Calculated properties

Sc2ZrIr3 (P4/mmm), 193Ir Mössbauer spectrum by DFT (r2SCAN) → site-averaged isomer shift δ_IS (rel. to Ir metal) 1.26 mm/s
Sc2Mg2Ag2AuIn (P-4m2, #115) by DFT (r2SCAN) → worst-axis resistivity scaling figure of merit ρ_0 × λ 16.9 ×10⁻¹⁶ Ω m²
V2W5 (C2/m) by DFT (r2SCAN) → bulk modulus 284 GPa
KEu2Si4O10F (P21/c, #14), recoil-free γ-ray resonance absorption by europium-151 by DFT (r2SCAN) → average isomer shift relative to EuF3 -13.7 mm/s
Sr2PaS4 (strontium protactinium sulfide) (Pbam, #55) by r2SCAN+rVV10 → principal EFG component V_zz at the Sr site 3.80 ×10²¹ V/m², η of the EFG at Sr 0.76, absolute value of eQV_zz/h at the strontium nucleus 28.0 MHz, highest NQR transition frequency for Sr 4.44 MHz
RbLi2MnCl6 (P1) by r2SCAN+U+rVV10 → Mn–Cl nearest-neighbor distance 2.29 Å, Li–Cl nearest-neighbor distance 2.36 Å, Rb–Cl nearest-neighbor distance 3.12 Å
SeF (P1, #1) by r2SCAN+rVV10 → single-crystal elastic constant C45 -0.3 GPa, single-crystal elastic constant C46 -3.6 GPa, single-crystal elastic constant C56 0.4 GPa
Ag5Zn7 intermetallic (C2/m, #12) by DFT (r2SCAN) → density of electronic states at ε_F 0.27 per eV per atom
Ir2ZrAl intermetallic (I4/mmm, #139) by DFT (r2SCAN) → bulk modulus 227 GPa
NaLaScSbO6 (Pc) by DFT (r2SCAN) → average volume per atom 12.6 Å3/atom
CsRbY2Se4 (cesium rubidium yttrium selenide) (P-6m2, #187) by r2SCAN+rVV10 shifted to the HSE06 gap → long-wavelength index of refraction 2.25, electronic dielectric constant 5.08, refractive index n (λ = 589 nm) 2.38, static electronic birefringence 0.071, birefringence at a wavelength of 589 nm 0.098, Abbe no. 12
Li3NdY2Se6 (C2/m) by DFT (r2SCAN) → Li–Se nearest-neighbor distance 2.79 Å, Y–Se nearest-neighbor distance 2.87 Å, Nd–Se nearest-neighbor distance 2.94 Å